Calculations on LaCu₂Zn₂ [I4/mmm, No. 139] with HSE yield a bulk modulus of 72 GPa.

Calculations on CuGa₃Bi₂Te₂ [P4̄m2, No. 115] with GGA-PBEsol yield a bulk modulus of 47 GPa.

With PET-OMat-S (machine-learned potential), we obtain for ordered In₀.₈Al₀.₂P [I4̄m2, No. 119] a bulk modulus of 63 GPa.

With GGA-PBEsol, we obtain for Sc₃Ru₂Tl [P4/mmm, No. 123] a bulk modulus of 113 GPa.

With PET-OMAD-S (machine-learned potential), we obtain for TaPt [P4/mmm, No. 123] a bulk modulus of 236 GPa.

Calculations on HfNiGe₂ [P4/nmm, No. 129] with PET-OMat-S (machine-learned potential) yield a bulk modulus of 127 GPa.

With PET-OMAD-S (machine-learned potential), we obtain for InGaAlP₃ [P3m1, No. 156] a bulk modulus of 74 GPa.

With r²SCAN, we obtain for CaPtSe6 [P-1] a bulk modulus of 15 GPa.

Calculations on Ta₂Ni₃Rh [R3̄m, No. 166] with SevenNet-l3i5 (machine-learned potential) yield a bulk modulus of 222 GPa.

With GGA-PBEsol, we obtain for AlInGaAsP₂ [C222₁, No. 20] a bulk modulus of 74 GPa.

With rVV10, we obtain for Ga₂AlB₂N₅ [Imm2, No. 44] a bulk modulus of 224 GPa.

Calculations on KF₃ [R3̄m, No. 166] with PET-MAD-S 1.6 (machine-learned potential) yield a bulk modulus of 29 GPa.

Calculations on Mo₄Ir₃Pt [Fmm2, No. 42] with SevenNet-l3i5 (machine-learned potential) yield a bulk modulus of 303 GPa.

With CAM-B3LYP, we obtain for Rb2AuI [Cmcm] a bulk modulus of 10 GPa.

Calculations on BaMgIn₂ [Fm3̄m, No. 225] with GGA-PBEsol yield a bulk modulus of 35 GPa.

Calculations on YIr₂Zn [R3m, No. 160] with PET-OMat-S (machine-learned potential) yield a bulk modulus of 120 GPa.